Computed values

| Crystal | Case | Functional | Remark | Harmonic wavenumber of the O–H stretching mode [cm^-1] | R_O-H [Å] | Bader atomic charge of H [e] |
|---|---|---|---|---|---|---|
| H interstitial in low-density amorphous InGaZnO₄ (5.24 g/cm³) | hydroxyl on Ga and Zn (O–metal distances 1.88 and 1.93 Å in that order), charge +1, closest O to H outside the hydroxyl at 1.68 Å | DFT-r2SCAN | a learned potential made the glass; this method's wavenumbers just missed their lab check | 2928 | 1.005 | 0.64 |